Computed values

CoMnF6 (space group C2) / PBE+U / crystallographic density D_x: 3.54 g/cm3
PdHfSe₂ (space group P3̄m1) / r2SCAN+rVV10 / crystallographic density D_x: 9.45 g/cm3 / cohesive energy E_c: 5.12 eV atom⁻¹ / N(E_F): 0.165 per eV per atom
BaRhSi (space group P2₁3) / r2SCAN+rVV10 / crystallographic density D_x: 6.17 g/cm3 / energy relative to competing phases: 98 meV per atom / cohesive energy E_c: 5.03 eV atom⁻¹ / N(E_F): 0.78 per eV per atom
Li7TmPt2 (space group R-3m) / r2SCAN / crystallographic density D_x: 5.85 g/cm3 / energy relative to competing phases: 33 meV per atom / N(E_F): 0.34 per eV per atom
BaLaMnMoO6 (space group R3) / r2SCAN+U / crystallographic density D_x: 6.45 g/cm3 / energy relative to competing phases: 47 meV per atom
BaVO3 (space group P63/mmc) / r2SCAN / crystallographic density D_x: 6.05 g/cm3 / energy relative to competing phases: 55 meV per atom / cohesive energy E_c: 6.02 eV atom⁻¹ / N(E_F): 0.24 per eV per atom
Pr₃Lu₂Au₄ (space group P6₃/mcm) / r2SCAN / crystallographic density D_x: 11.18 g/cm3 / N(E_F): 0.815 per eV per atom
Y₃CI₃ (space group C2/m) / r2SCAN / crystallographic density D_x: 5.03 g/cm3 / energy relative to competing phases: 48 meV per atom / cohesive energy E_c: 4.56 eV atom⁻¹ / N(E_F): 0.20 per eV per atom